First-principles data

Q: What does PBEsol+DMFT give for TaMo3Se7Te [P3m1]?
A: The maximum PM-phase persistent d-shell moment is 0.047 μ_B and the max. d-shell μ$_{inst}$ is 1.770 μ_B.

Task: estimate the PBEsol+DMFT result for Se at the O position (SeO) in SrRu$_2$O$_6$ [P$\bar{3}$1m] (substituted fraction x = 1/18).
Answer: maximum PM-phase persistent d-shell moment 0.876 μ_B and max. d-shell μ$_{inst}$ 1.885 μ_B

Q: What does PBEsol+DMFT give for the (100) surface of RbCuF3 [I4/mcm] (8.8 Å film)?
A: The maximum PM-phase persistent d-shell moment is 0.959 μ_B and the max. d-shell μ$_{inst}$ is 0.983 μ_B.

Task: estimate the PBEsol+DMFT result for CoMoAs$_2$ [P6$_3$/mmc].
Answer: maximum PM-phase persistent d-shell moment 0.108 μ_B, max. d-shell μ$_{inst}$ 1.758 μ_B and quasiparticle mass renormalization 1.216